Simulation summary

Q: What does DFT-r2SCAN give for La2MnRhO6 in C2/m?
A: The density is 7.20 g/cm³, the energy above competing phases is 21 meV/atom and the cohesive energy is 6.04 eV/atom.

Q: What does DFT-r2SCAN give for KLiZnS2 in P3m1?
A: The density is 2.81 g/cm³, the energy above competing phases is 34 meV/atom and the cohesive energy is 3.24 eV/atom.

Task: estimate the DFT-r2SCAN result for AgC4N3 in Ima2.
Answer: density 2.57 g/cm³, energy above competing phases 507 meV/atom and cohesive energy 5.46 eV/atom

Q: What does r²SCAN+rVV10 give for LiAgSnS3 in Cc?
A: The density is 4.02 g/cm³, the energy above competing phases is 26 meV/atom and the cohesive energy is 3.59 eV/atom.

Q: What does DFT-r2SCAN give for Ba3Y(PO4)3 in R3c?
A: The density is 4.36 g/cm³, the energy above competing phases is 40 meV/atom and the cohesive energy is 6.03 eV/atom.

Task: estimate the rev-vdW-DF2 result for Sr2Cu3O5 in Immm.
Answer: density 5.23 g/cm³, energy above competing phases 59 meV/atom and states at Fermi level 0.32 per eV per atom

Q: What does DFT-r2SCAN give for Hf2NH2 in P-3m1?
A: The density is 12.71 g/cm³, the cohesive energy is 5.51 eV/atom and the states at Fermi level is 0.281 per eV per atom.

Task: estimate the DFT-r2SCAN result for Nd3CuGeO7 in P63.
Answer: density 7.08 g/cm³

Q: What does r²SCAN+rVV10 give for Rb2Sn2O3 in Pm-3m?
A: The density is 4.77 g/cm³, the energy above competing phases is 14 meV/atom and the cohesive energy is 4.05 eV/atom.

Task: estimate the DFT-r2SCAN result for Ta3Ni5P4 in Pm.
Answer: density 10.73 g/cm³, energy above competing phases 27 meV/atom, cohesive energy 5.77 eV/atom and states at Fermi level 0.55 per eV per atom

Task: estimate the r²SCAN+rVV10 result for La3MnBi5 in P63/mcm.
Answer: density 9.41 g/cm³, energy above competing phases 34 meV/atom, cohesive energy 4.06 eV/atom and states at Fermi level 0.39 per eV per atom

Q: What does DFT-r2SCAN give for Na2TiMo3O12 in R3?
A: The density is 4.26 g/cm³, the energy above competing phases is 61 meV/atom and the cohesive energy is 5.51 eV/atom.